Calculated properties

r²SCAN+D4 predicts that Th4C3 in R-3m, No. 166 (nonmagnetic calculation) has an average volume per atom of 20.6 Å3/atom.

r2SCAN predicts that the InAu5K3(141) surface in Imma, No. 74 has a surface energy γ of 0.50 J m-2.

r2SCAN predicts that Sr24Hf5SnO36 in P-3 has an average volume per atom of 15.6 Å3/atom.

r2SCAN gives the (100) surface of HfFeAl in Cmcm a surface energy γ of 2.26 J m-2.

r²SCAN+rVV10 predicts that the (11-20) surface of CdZnSeS in R3m has an electron affinity at the semilocal level of 4.41 eV and an E_vac − E_VBM (semilocal DFT) of 6.09 eV.

r2SCAN gives Pt3ZnO6 in Cmmm, No. 65 an E_form of -0.85 eV atom⁻¹.

r2SCAN gives Mg3Sc9O2 in P-3m1, No. 164 a rigidity modulus of 50 GPa and an E of 122 GPa.

r2SCAN predicts that the IrSr(0001) surface in R-3m, No. 166 has a r2SCAN-calculated hydrogen adsorption energy ΔE_H of -0.562 eV, a r2SCAN Ead(CO) of -0.86 eV and a difference in adsorption energy (H minus CO) at the r2SCAN level of 0.30 eV.